Calculated properties

Co23Rh24CdAs24 (space group Pm, No. 6) was studied in r2SCAN, where its D_calc equals 10.10 g/cm3, its energy relative to competing phases equals 142 meV atom⁻¹, its cohesive energy (E_coh) equals 4.52 eV/atom and its density of states at the Fermi level equals 0.52 per eV per atom.
La24MgAl7O48 (space group Cm, No. 8) was studied in HSE06, where its D_calc equals 5.76 g/cm3 and its energy relative to competing phases equals 37 meV atom⁻¹.
Within r2SCAN, Pd2Pt3 (space group I4/mmm) is found to have a largest atomic magnetic moment of 0.36 Bohr magnetons, a magnetic polarization J of 0.25 T and a magnitude of the spin polarisation P at the Fermi energy of 29 %.
The (111) surface of Nb3Ni3C (space group Fd-3m) was studied in r2SCAN, where its surface energy equals 2.26 J m⁻².
RhGeTe (space group Pbca) was studied in r2SCAN, where its formation energy equals -0.52 eV/atom.
Within evGW0, In2GeS4 (space group C2/m, No. 12) is found to have a calculated Eg of 1.29 eV.
Within r2SCAN, HfNi2 (110) (space group I4/mmm, No. 139) (without spin polarization) is found to have a surface energy of 1.79 J m⁻².
Within r2SCAN, the (102) surface of TmRuZn (space group Pnma) is found to have a surface energy of 1.52 J m⁻².
Within r²SCAN+rVV10, CePdAs (space group P6_3/mmc, No. 194) is found to have a cell volume per atom of 21.4 Å^3/atom.
Within HSE06, CrSCl (space group Pmmn) is found to have a calculated smallest direct gap of 1.88 eV.
Zr5TaC6 (space group C2/m, No. 12) was studied in r2SCAN, where its cell volume per atom equals 12.7 Å^3/atom.
HoBiS3 (space group Pnma, No. 62) was studied in r²SCAN+rVV10, where its B0 equals 52 GPa.
Within r2SCAN, the (10-12) surface of Lu5Si3C (space group P63/mcm) is found to have a vacuum work function of 3.55 eV.
Within r2SCAN, Li2Sn (space group Cmcm) is found to have an elongation of the Wulff shape of 1.06, a flatness of the equilibrium crystal habit of 1.23, a percentage of total facet area from the dominant form in the equilibrium morphology of 41 %, a weighted surface energy γ̄ (Wulff shape) of 0.502 J m⁻², a formation energy E_f of 5 nm NPs of -0.330 eV/atom and a sphericity of the Wulff shape of 0.90.
The (331) surface of VW3 (space group Fm-3m) was studied in r2SCAN, where its surface energy equals 3.68 J m⁻².
Within a learned potential, on slabs that it relaxed and DFT didn't, FeCo6Ga3 (space group P2_1/m, No. 11) is found to have a Wulff-averaged surface energy from slabs optimized by a machine learning interatomic potential without DFT relaxation of 2.21 J m⁻², an area fraction of the dominant facet family in the Wulff shape (MLIP-relaxed slabs, no DFT relaxation) of 19 %, a Wulff shape flatness (MLIP-relaxed slabs, no DFT relaxation) of 1.022, a Wulff shape elongation (MLIP-relaxed slabs, no DFT relaxation) of 1 and a Wulff shape sphericity (MLIP-relaxed slabs, no DFT relaxation) of 0.95.